Simulation summary

crystal & functional & entropy of the doublet transition state relative to the separated reactants at 298 K and 1 bar [J/(mol K)] & zero-point energy of the doublet transition state relative to the separated reactants [kJ/mol] \\
\hline
gas-phase abstraction from Ga(CH₃)₃ by atomic bromine to form Ga(CH₂)(CH₃)₂ and HBr & ωB97X-D3(BJ) & -99.5 & -14.5 \\